Calculated properties

Formula  System  Method  Remark  Result
H-covered Ge(001)-2×1  reaction GeH2(g) + H* → GeH3* (insertion in a surface bond) at a surface Ge atom, 2.56 nm² cell  r²SCAN+rVV10  -  product-state bond length of the newly formed Ge–Ge bond 2.41 Å; product-state bond length of the newly formed Ge–H bond 1.53 Å
clean (001) surface of silicon with 2×1 periodicity  reaction GeH2(g) → GeH2* (addition to dangling bonds; the Ge atom bridges the two sites) at neighbouring atoms of two dimers in one row (bare Ge and bare Ge), 2.36 nm² slab cell  r²SCAN+rVV10  a state with two lone dangling bonds may have a lower, spin-polarized form  bond length r(Ge–Ge) in the reaction product (shorter of two bonds created) 2.51 Å; d(Ge–Ge) in the product, longer of two new bonds 2.51 Å